When a Ge-for-Ga substitution in beta-gallium sesquioxide (tetrahedral Ga site, charge +1, no free-carrier scattering, 1e20 defects/cm³) is calculated with PBEsol (partly with r2SCAN force constants) + T-matrix and Boltzmann transport (remark: the same calculation in r2SCAN missed its lab check on dopants that give free carriers; the defect's scattering is probably a little low; the longest shear waves are probably too slow), the avg. phonon-defect relaxation rate 1/τ_def (f = 1 THz) is 0.025 ns⁻¹. We ran r2SCAN + T-matrix and Boltzmann transport on an Y-for-B substitution in c-boron nitride (neutral, 1e20 defects/cm³) (remark: this method missed its lab check) and found that its avg. phonon-defect relaxation rate 1/τ_def (f = 3 THz) is 8.5 ns⁻¹, its avg. phonon-defect relaxation rate 1/τ_def (f = 4 THz) is 280 ns⁻¹, its avg. phonon-defect relaxation rate 1/τ_def (f = 6 THz) is 120 ns⁻¹, its avg. phonon-defect relaxation rate 1/τ_def (f = 8 THz) is 71 ns⁻¹, its avg. phonon-defect relaxation rate 1/τ_def (f = 12 THz) is 110 ns⁻¹ and its avg. phonon-defect relaxation rate 1/τ_def (f = 16 THz) is 130 ns⁻¹. When a Ge-for-As substitution in zinc-blende gallium monoarsenide (charge -1, no free-carrier scattering, 1e20 defects/cm³) is calculated with PBEsol (partly with r2SCAN force constants) + T-matrix and Boltzmann transport (remark: the same calculation in r2SCAN missed its lab check on dopants that give free carriers; the defect's scattering is probably a little low; the change in the bonds probably reaches beyond the atoms calculated), the avg. phonon-defect relaxation rate 1/τ_def (f = 0.5 THz) is 0.0026 ns⁻¹, the avg. phonon-defect relaxation rate 1/τ_def (f = 1 THz) is 0.060 ns⁻¹, the avg. phonon-defect relaxation rate 1/τ_def (f = 1.5 THz) is 0.99 ns⁻¹, the avg. phonon-defect relaxation rate 1/τ_def (f = 2 THz) is 13 ns⁻¹, the avg. phonon-defect relaxation rate 1/τ_def (f = 3 THz) is 13 ns⁻¹ and the avg. phonon-defect relaxation rate 1/τ_def (f = 4 THz) is 0.36 ns⁻¹. When a Na interstitial defect in zinc-blende boron monophosphide (charge +1, no free-carrier scattering, 1e20 defects/cm³) is calculated with PBEsol (partly with r2SCAN force constants) + T-matrix and Boltzmann transport (remark: the same calculation in r2SCAN missed its lab check on dopants that give free carriers), the avg. phonon-defect relaxation rate 1/τ_def (f = 1.5 THz) is 0.058 ns⁻¹, the avg. phonon-defect relaxation rate 1/τ_def (f = 2 THz) is 0.19 ns⁻¹, the avg. phonon-defect relaxation rate 1/τ_def (f = 3 THz) is 1.1 ns⁻¹, the avg. phonon-defect relaxation rate 1/τ_def (f = 4 THz) is 4.0 ns⁻¹, the avg. phonon-defect relaxation rate 1/τ_def (f = 6 THz) is 39 ns⁻¹ and the avg. phonon-defect relaxation rate 1/τ_def (f = 8 THz) is 100 ns⁻¹. When substitutional H in carbon (C) (space group Fd-3m) (neutral, 1 unpaired electron, H relaxed off the site, 1e20 defects/cm³) is calculated with PBEsol (partly with r2SCAN force constants) + T-matrix and Boltzmann transport (remark: the same calculation in r2SCAN missed its lab check; leaves out scattering by the defect's spin or reorientation; from a small supercell, whose images affect the defect strongly), the avg. phonon-defect relaxation rate 1/τ_def (f = 4 THz) is 1.7 ns⁻¹, the avg. phonon-defect relaxation rate 1/τ_def (f = 6 THz) is 12 ns⁻¹, the avg. phonon-defect relaxation rate 1/τ_def (f = 8 THz) is 70 ns⁻¹, the avg. phonon-defect relaxation rate 1/τ_def (f = 12 THz) is 170 ns⁻¹, the avg. phonon-defect relaxation rate 1/τ_def (f = 16 THz) is 180 ns⁻¹ and the avg. phonon-defect relaxation rate 1/τ_def (f = 24 THz) is 110 ns⁻¹. When a Mo-for-Al substitution in sapphire (aluminum(III) oxide) (neutral, 3 unpaired electrons, 1e20 defects/cm³) is calculated with HSE06 (partly with r2SCAN force constants) + T-matrix and Boltzmann transport (remark: the same calculation in r2SCAN missed its lab check; leaves out scattering by the defect's spin or reorientation), the avg. phonon-defect relaxation rate 1/τ_def (f = 2 THz) is 0.88 ns⁻¹, the avg. phonon-defect relaxation rate 1/τ_def (f = 3 THz) is 5.5 ns⁻¹, the avg. phonon-defect relaxation rate 1/τ_def (f = 4 THz) is 27 ns⁻¹, the avg. phonon-defect relaxation rate 1/τ_def (f = 6 THz) is 200 ns⁻¹, the avg. phonon-defect relaxation rate 1/τ_def (f = 8 THz) is 110 ns⁻¹ and the avg. phonon-defect relaxation rate 1/τ_def (f = 12 THz) is 120 ns⁻¹. When a Sb-for-In substitution in zinc-blende indium monophosphide (charge +2, no free-carrier scattering, 1e20 defects/cm³) is calculated with HSE06 (partly with r2SCAN force constants) + T-matrix and Boltzmann transport (remark: the same calculation in r2SCAN missed its lab check on dopants that give free carriers; the defect's scattering is probably a little low), the avg. phonon-defect relaxation rate 1/τ_def (f = 0.5 THz) is 0.0060 ns⁻¹, the avg. phonon-defect relaxation rate 1/τ_def (f = 1 THz) is 0.11 ns⁻¹, the avg. phonon-defect relaxation rate 1/τ_def (f = 1.5 THz) is 2.4 ns⁻¹, the avg. phonon-defect relaxation rate 1/τ_def (f = 2 THz) is 37 ns⁻¹ and the avg. phonon-defect relaxation rate 1/τ_def (f = 3 THz) is 38 ns⁻¹. We ran r2SCAN + T-matrix and Boltzmann transport on an Au-for-C substitution in 4H-carborundum (4H polytype, hexagonal (h) C site, charge +1, no free-carrier scattering, 1e20 defects/cm³) (remark: this method missed its lab check on dopants that give free carriers; the defect's scattering is probably a little low) and found that its avg. phonon-defect relaxation rate 1/τ_def (f = 2 THz) is 25 ns⁻¹, its avg. phonon-defect relaxation rate 1/τ_def (f = 3 THz) is 280 ns⁻¹, its avg. phonon-defect relaxation rate 1/τ_def (f = 4 THz) is 100 ns⁻¹, its avg. phonon-defect relaxation rate 1/τ_def (f = 6 THz) is 270 ns⁻¹, its avg. phonon-defect relaxation rate 1/τ_def (f = 8 THz) is 180 ns⁻¹ and its avg. phonon-defect relaxation rate 1/τ_def (f = 12 THz) is 160 ns⁻¹. When a Sn-for-Ga substitution in wurtzite gallium mononitride (space group P63mc) (charge +1, no free-carrier scattering, 1e20 defects/cm³) is calculated with PBEsol (partly with r2SCAN force constants) + T-matrix and Boltzmann transport (remark: the same calculation in r2SCAN missed its lab check on dopants that give free carriers; the defect's scattering is probably a little low), the avg. phonon-defect relaxation rate 1/τ_def (f = 1 THz) is 0.034 ns⁻¹, the avg. phonon-defect relaxation rate 1/τ_def (f = 1.5 THz) is 0.21 ns⁻¹, the avg. phonon-defect relaxation rate 1/τ_def (f = 2 THz) is 0.85 ns⁻¹, the avg. phonon-defect relaxation rate 1/τ_def (f = 3 THz) is 11 ns⁻¹, the avg. phonon-defect relaxation rate 1/τ_def (f = 4 THz) is 64 ns⁻¹ and the avg. phonon-defect relaxation rate 1/τ_def (f = 6 THz) is 21 ns⁻¹. When Cl on O's site in MgO (space group Fm-3m) (charge +1, no free-carrier scattering, 1e20 defects/cm³) is calculated with HSE06 (partly with r2SCAN force constants) + T-matrix and Boltzmann transport (remark: the same calculation in r2SCAN missed its lab check on dopants that give free carriers; the defect's scattering is probably a little low), the avg. phonon-defect relaxation rate 1/τ_def (f = 2 THz) is 0.12 ns⁻¹, the avg. phonon-defect relaxation rate 1/τ_def (f = 3 THz) is 0.67 ns⁻¹, the avg. phonon-defect relaxation rate 1/τ_def (f = 4 THz) is 2.7 ns⁻¹, the avg. phonon-defect relaxation rate 1/τ_def (f = 6 THz) is 35 ns⁻¹, the avg. phonon-defect relaxation rate 1/τ_def (f = 8 THz) is 160 ns⁻¹ and the avg. phonon-defect relaxation rate 1/τ_def (f = 12 THz) is 190 ns⁻¹. When an Y-for-In substitution in c-diindium trioxide (C2-symmetric In site, neutral, 1e20 defects/cm³) is calculated with r2SCAN + T-matrix and Boltzmann transport (remark: this method missed its lab check), the avg. phonon-defect relaxation rate 1/τ_def (f = 0.5 THz) is 0.0035 ns⁻¹, the avg. phonon-defect relaxation rate 1/τ_def (f = 1 THz) is 0.050 ns⁻¹, the avg. phonon-defect relaxation rate 1/τ_def (f = 1.5 THz) is 0.24 ns⁻¹, the avg. phonon-defect relaxation rate 1/τ_def (f = 2 THz) is 0.77 ns⁻¹, the avg. phonon-defect relaxation rate 1/τ_def (f = 3 THz) is 3.4 ns⁻¹ and the avg. phonon-defect relaxation rate 1/τ_def (f = 4 THz) is 5.1 ns⁻¹. When a F-for-As substitution in zinc-blende aluminium arsenide (space group F-43m) (neutral, F relaxed off the site, like an interstitial beside a vacancy, 1e20 defects/cm³) is calculated with HSE06 (partly with r2SCAN force constants) + T-matrix and Boltzmann transport (remark: the same calculation in r2SCAN missed its lab check), the avg. phonon-defect relaxation rate 1/τ_def (f = 0.5 THz) is 0.055 ns⁻¹, the avg. phonon-defect relaxation rate 1/τ_def (f = 1 THz) is 1.0 ns⁻¹, the avg. phonon-defect relaxation rate 1/τ_def (f = 1.5 THz) is 7.2 ns⁻¹, the avg. phonon-defect relaxation rate 1/τ_def (f = 2 THz) is 43 ns⁻¹, the avg. phonon-defect relaxation rate 1/τ_def (f = 3 THz) is 74 ns⁻¹ and the avg. phonon-defect relaxation rate 1/τ_def (f = 4 THz) is 95 ns⁻¹.